DFT results

LDA predicts that rhombohedral Ga2AlBAs4 (R3m, no. 160) has a calculated E_LUMO − E_HOMO of 0.165 eV.

r2SCAN predicts that tetragonal Rh3NiZn4 (P4/mmm, no. 123) has an a-axis length of 2.967 Å and a lattice parameter c of 11.70 Å.

HSE06 gives the (010) surface of La5YAs6 (C2/m) (19.3 Å film) an electron work function of 3.38 eV.

r2SCAN gives Ti substituting for Al in WAl12 (Im-3) (2.08% Ti) a DOS within ~0.4 eV of E_F of 0.338 states/eV per atom.

PBEsol predicts that a V_{Cr}[0] center (8-fold site) in tetragonal Cr3Al4 (I4/mmm, no. 139) (35-site supercell, μ_Cr at the Cr-rich limit) has a formation energy E_f of 0.96 eV.

PBEsol predicts that orthorhombic SrFeSn3 (Fmm2, no. 42) has a mean atomic volume of 24.3 Å³/atom.

PBEsol predicts that a (110)-oriented film of HfAuAg (t ≈ 8 Å, outermost Ag atoms replaced with Hg) has an average nearest-neighbour interatomic distance of 2.854 Å, a z_max − z_min of the atomic positions of 5.820 Å and a substituent–host nearest-neighbor distance in the film of 2.890 Å.

optB88-vdW predicts that the (11-20) surface of Sr2PtAl (R3m) (10.8 Å film) (remark: doubtful: it includes the strain energy of another functional's geometry) has a surface formation energy of 0.70 J/m^2.

PBEsol gives orthorhombic CdSiSbAs (I212121, no. 24) a VRH shear modulus G of 26.62 GPa, a Young's modulus (Voigt–Reuss–Hill average) of 69.22 GPa, a maximum zone-centre vibrational frequency of the computational cell of 355.1 1/cm, a VRH Poisson's ratio of 0.300, a polycrystalline P-wave velocity of 4.218 km/s and a S-wave velocity of the polycrystalline material of 2.254 km/s.

TM gives an As_{S} center (next to 1 Re and 2 W) in a sheet of TaWReS6 (on 1 of 30 sublattice sites) an electron work function of 5.63 eV.

HSE06 gives orthorhombic ordered Mg0.75Hg0.25Te0.5Se0.5 (Cmm2, no. 35) a density of 4.691 g/cm3, an average nearest-neighbour interatomic distance of 2.659 Å, an a-axis length of 8.832 Å, a unit cell dimension b of 8.844 Å, a lattice parameter c of 6.224 Å and an average bond length from Te to its 4 closest atoms of 2.777 Å.

HSE12s predicts that the orthorhombic Fe5Co6Si(001) surface (Immm, no. 71) (d_slab = 17.7 Å) has a calculated band gap of 0.00 eV.

AM05 predicts that Cs2LiAlH6 (Fm-3m) has a formation energy per atom of -0.19 eV/atom.

HSE06 predicts that a neutral Se vacancy (next to 1 Ag, 2 Bi and 3 Sr) in SrAgBiSe3 (P21/m) (24-atom cell) has a calculated largest spacing between adjacent energy levels near the Fermi level of 1.605 eV and a calculated E_LUMO − E_HOMO of 1.605 eV.

PET-MAD-S 1.6 (machine-learned potential) gives a Sc_{Nb} center (6-fold site) in tetragonal Nb3B2 (P4/mbm, no. 127) (on 1 of 18 sublattice sites) a substitution energy of 0.80 eV.

BEEF-vdW predicts that a neutral La-on-Al antisite in LaZnAl2Si (I4mm) (25-atom cell) has a DOS within ~0.4 eV of E_F of 0.493 states/eV per atom.

r2SCAN predicts that a V_{O}[0] center in orthorhombic Sr3InO (Pmma, no. 51) (simulation box of 30 atoms) has an average outward breathing displacement of the defect's nearest neighbours of 0.230 Å and a greatest distance moved by any host atom of 0.253 Å.

HSE12 predicts that orthorhombic Mg3La2YAg3 (Amm2, no. 38) (remark: doubtful: it includes the strain energy of another functional's geometry) has an alloy formation enthalpy from the P-62m parent compounds MgLaAg and MgYAg of 3.519 meV atom⁻¹.

HSE06 predicts that a 2D form of HPbOI has a conduction band minimum below the vacuum level of 2.82 eV.

r2SCAN+D3(BJ) predicts that a 2D form of orthorhombic AgCoCl3 (Cmc21, no. 36) (1 ML) (remark: not the ground state) has a cleavage energy E_cl of 0.22 J/m^2.

PET-MAD-S 1.6 (machine-learned potential) gives In5Bi (R32) (remark: without LO-TO splitting) an ω_max(Γ) of 100 1/cm.

r2SCAN predicts that a Pt_{V} center in monoclinic Ca3V2O8 (C2/m, no. 12) (on 1 of 8 sublattice sites) has a net spin magnetisation per cell of 3 μB and a largest local spin magnetic moment μ_spin of 0.974 μB.

r2SCAN predicts that the rhombohedral BaRhZn2(11-20) surface (R3m, no. 160) (d_slab = 6.5 Å) has a calculated band gap of 0.00 eV.

r2SCAN predicts that a V_{Mg}[0] center in monoclinic MgGa2SnN4 (Pm, no. 6) (simulation box of 32 atoms) has a net spin magnetisation per cell of 2 μB and a largest local spin magnetic moment μ_spin of 0.661 μB.